First-principles data

HSE06 (partly with r2SCAN force constants) + T-matrix and Boltzmann transport run on 4H-silicon carbide in P63mc, hexagonal, Ga at the C position, 4H structure, defect on C_h with net charge +1 and 2 unpaired electrons, carrier scattering not included, 1e20 defects per cm³ (remark: the same calculation in r2SCAN missed its lab check on dopants that give free carriers; the defect's scattering is probably a little low; leaves out scattering by the defect's spin or reorientation; from a small supercell, whose images affect the defect strongly) finished: average phonon-defect scattering rate at 2 THz due to force-constant changes only = 0.78 ns⁻¹, average phonon-defect scattering rate at 3 THz due to force-constant changes only = 4.6 ns⁻¹, average phonon-defect scattering rate at 4 THz due to force-constant changes only = 19 ns⁻¹, average phonon-defect scattering rate at 6 THz due to force-constant changes only = 210 ns⁻¹, average phonon-defect scattering rate at 8 THz due to force-constant changes only = 240 ns⁻¹, average phonon-defect scattering rate at 12 THz due to force-constant changes only = 120 ns⁻¹